Compound  System  Theory  Remark  Computed center of gravity of the majority-spin in-gap impurity band relative to the valence-band maximum [eV]  Computed lower edge of the majority-spin in-gap impurity band relative to the VBM [eV]  Computed energy above E_v of the top of the majority-spin impurity band in the band gap [eV]  Occupancy of the majority-spin in-gap impurity band [%]  N-projected weight of the in-gap impurity band (majority spin) [%]  Total projected weight on N's neighbors of the in-gap impurity states in the majority spin channel [%]
nitrogen-doped diamond (Fd-3m, 3.12% of C sites substituted, 5.5×10²¹ cm⁻³)  periodic array of neutral dopants, at the undoped r2SCAN lattice, site symmetry 3m, no spin-orbit coupling  LAK on r2SCAN geometries  not checked against measurements  2.46  2.05  2.79  100  27  48